PET-MAD-S 1.6 (machine-learned potential) run on ordered Si0.5Ge0.5 (#160), neutral Ge on the Si site (site 5 of 8), 48-site supercell, μ_Si at the Si-rich limit finished: formation energy = -0.04 eV